Computed values

According to r²SCAN+rVV10, the 119Sn Mössbauer parameters of AgSnSe in P2_1/c has an isomer shift against CaSnO3 or SnO2 (Sn) of 2.67 mm/s, a quadrupole splitting (Sn) of 1.43 mm/s, a field gradient Vzz (Sn) of -16.4 ×10²¹ V/m² and a field gradient's asymmetry (Sn) of 0.57.
At the DFT-r2SCAN level, the 119Sn Mössbauer parameters of Mn2TiSn in Fm-3m shows an isomer shift against CaSnO3 or SnO2 (Sn) of 1.34 mm/s and a quadrupole splitting (Sn) of 0.00 mm/s.